First-principles data

We ran DFT (PBEsol) on the (100) face of monoclinic InGaO₃ (thickness t = 12.7 Å) and found that its ionization energy is 6.74 eV.